Simulation summary

Crystal & Space group & Case & Method & Result \\
\hline
ordered CaTe0.5Se0.25S0.25 & P2/m & hole transport & HSE06 + SOC & S (900 K, doping 1e+18 cm⁻³) 559 uV/K; S (900 K, doping 1e+19 cm⁻³) 363 uV/K; S (900 K, doping 1e+20 cm⁻³) 187 uV/K; S (900 K, doping 1e+21 cm⁻³) 78 uV/K \\
AgP15 & P-1 & electrons in the conduction band & HSE06 + SOC & S (900 K, doping 1e+18 cm⁻³) -708 uV/K; S (900 K, doping 1e+19 cm⁻³) -510 uV/K; S (900 K, doping 1e+20 cm⁻³) -316 uV/K; S (900 K, doping 1e+21 cm⁻³) -140 uV/K \\
BaGeB2S6 & P1 & electrons & HSE06 + SOC & S (900 K, doping 1e+18 cm⁻³) -737 uV/K; S (900 K, doping 1e+19 cm⁻³) -538 uV/K; S (900 K, doping 1e+20 cm⁻³) -341 uV/K; S (900 K, doping 1e+21 cm⁻³) -151 uV/K \\
BaGa4O7 & C2/c & hole transport & HSE06 + SOC & S (900 K, doping 1e+18 cm⁻³) 732 uV/K; S (900 K, doping 1e+19 cm⁻³) 533 uV/K; S (900 K, doping 1e+20 cm⁻³) 333 uV/K; S (900 K, doping 1e+21 cm⁻³) 122 uV/K \\
Bi3Mg2Sb3O14 & R-3m & electrons in the conduction band & r²SCAN + SOC & S (900 K, doping 1e+18 cm⁻³) -678 uV/K; S (900 K, doping 1e+19 cm⁻³) -480 uV/K; S (900 K, doping 1e+20 cm⁻³) -288 uV/K; S (900 K, doping 1e+21 cm⁻³) -123 uV/K \\
Ba2InO3F & P4/nmm & hole transport & r²SCAN + SOC & S (900 K, doping 1e+18 cm⁻³) 656 uV/K; S (900 K, doping 1e+19 cm⁻³) 457 uV/K; S (900 K, doping 1e+20 cm⁻³) 260 uV/K; S (900 K, doping 1e+21 cm⁻³) 87 uV/K \\
ordered ZnSn0.5Ge0.5N2 & Pmn21 & hole transport & HSE06 + SOC & S (900 K, doping 1e+18 cm⁻³) 718 uV/K; S (900 K, doping 1e+19 cm⁻³) 520 uV/K; S (900 K, doping 1e+20 cm⁻³) 328 uV/K; S (900 K, doping 1e+21 cm⁻³) 173 uV/K \\
SrBi2O4 & C2/m & electrons in the conduction band & HSE06 + SOC & S (900 K, doping 1e+18 cm⁻³) -644 uV/K; S (900 K, doping 1e+19 cm⁻³) -446 uV/K; S (900 K, doping 1e+20 cm⁻³) -250 uV/K; S (900 K, doping 1e+21 cm⁻³) -85 uV/K \\
half-Heusler TiNiSn & - & hole transport & HSE06 + SOC & S (900 K, doping 1e+18 cm⁻³) -90 uV/K; S (900 K, doping 1e+19 cm⁻³) 105 uV/K; S (900 K, doping 1e+20 cm⁻³) 366 uV/K; S (900 K, doping 1e+21 cm⁻³) 191 uV/K \\
ZnIn2TeSe3 & P1 & electrons in the conduction band & HSE06 + SOC & S (900 K, doping 1e+18 cm⁻³) -403 uV/K; S (900 K, doping 1e+19 cm⁻³) -216 uV/K; S (900 K, doping 1e+20 cm⁻³) -92 uV/K \\
Lu2Si2O7 & P21/c & electrons & r²SCAN + SOC & S (900 K, doping 1e+18 cm⁻³) -541 uV/K; S (900 K, doping 1e+19 cm⁻³) -344 uV/K; S (900 K, doping 1e+20 cm⁻³) -162 uV/K \\
GeAs2 & Pbam & hole transport & HSE06 + SOC & S (900 K, doping 1e+18 cm⁻³) 653 uV/K; S (900 K, doping 1e+19 cm⁻³) 462 uV/K; S (900 K, doping 1e+20 cm⁻³) 266 uV/K; S (900 K, doping 1e+21 cm⁻³) 80 uV/K \\
ordered Mg0.5Cd0.25Zn0.25S & I-42m & hole transport & HSE06 + SOC & S (900 K, doping 1e+18 cm⁻³) 783 uV/K; S (900 K, doping 1e+19 cm⁻³) 585 uV/K; S (900 K, doping 1e+20 cm⁻³) 388 uV/K; S (900 K, doping 1e+21 cm⁻³) 197 uV/K \\
MgCd4Te5 & R3m & electrons & HSE06 + SOC & S (900 K, doping 1e+18 cm⁻³) -368 uV/K; S (900 K, doping 1e+19 cm⁻³) -183 uV/K; S (900 K, doping 1e+20 cm⁻³) -56 uV/K \\
CuZn3InS5 & P1 & electrons in the conduction band & HSE06 + SOC & S (900 K, doping 1e+18 cm⁻³) -438 uV/K; S (900 K, doping 1e+19 cm⁻³) -246 uV/K; S (900 K, doping 1e+20 cm⁻³) -92 uV/K \\
NbIrSi & Pnma & electrons in the conduction band & HSE06 + SOC & S (900 K, doping 1e+18 cm⁻³) -3 uV/K; S (900 K, doping 1e+19 cm⁻³) -3 uV/K; S (900 K, doping 1e+20 cm⁻³) -4 uV/K; S (900 K, doping 1e+21 cm⁻³) -10 uV/K \\